DFT results

Formula, System, Theory, Remark, "Ga 1s binding energy shift without final-state effects, relative to the Ga average in the defect-free film [eV]", Initial-state chemical shift of the Ga 1s XPS binding energy from the same atom's defect-free value [eV]
glassy Ga2O3, "Ga atom (bonded to 4 O; 3.26 Å from the defect) at an O vacancy holding two H (charge +2; as one H on metal and a hydroxyl; the missing O was bonded to 3 Ga; nearest metals Ga at 1.8 Å, Ga at 1.8 Å, Ga at 2.6 Å, Ga at 3.1 Å and Ga at 3.5 Å)", r2SCAN, "not checked against measurements; a learned potential made the glass; without the cell's charged background, about 0.2 eV higher per unit of positive charge; with the core hole its sign may differ", 0.05, 0.16
amorphous gallium zinc oxide with an atomic Ga:Zn ratio of 1:2, "Ga atom (bonded to 4 O; to 5 O without the defect; 2.36 Å from the defect) at an O vacancy (charge +2; the missing O was bonded to 2 Ga and 2 Zn; nearest metals Zn at 1.6 Å, Zn at 2.1 Å, Ga at 2.4 Å, Ga at 2.9 Å and Zn at 3.1 Å)", r2SCAN, "not checked against measurements; a learned potential made the glass; includes a lasting rearrangement of the glass; without the cell's charged background, about 0.2 eV higher per unit of positive charge; with the core hole its sign may differ", 0.48, 0.03
glassy InGaZnO4, "Ga atom (bonded to 5 O; 2.75 Å from the defect) at an O vacancy holding one H (charge -1; as H on metal; the missing O was bonded to 1 In, 1 Ga and 1 Zn; nearest metals In at 1.9 Å, Ga at 2.1 Å, Zn at 2.1 Å, Ga at 2.8 Å and Ga at 3.2 Å)", r2SCAN, "not checked against measurements; a learned potential made the glass; it may ionize in a larger cell; metals trap two of the electrons, and in HSE06 such forms are almost never as stable as charge +1; without the cell's charged background, about 0.2 eV higher per unit of positive charge; with the core hole its sign may differ", 0.12, 0.01
amorphous In-Ga-Zn oxide (In:Ga:Zn = 1:3:6), "Ga atom (bonded to 4 O; 2.49 Å from the defect) at an O vacancy (charge +2; the missing O was bonded to 1 Ga and 3 Zn; nearest metals Zn at 2.1 Å, Zn at 2.4 Å, Ga at 2.5 Å, Ga at 2.9 Å and Zn at 3.2 Å)", r2SCAN, "not checked against measurements; a learned potential made the glass; the structure isn't a minimum in HSE06; includes a lasting rearrangement of the glass; without the cell's charged background, about 0.2 eV higher per unit of positive charge; with the core hole its sign may differ", -0.15, -0.10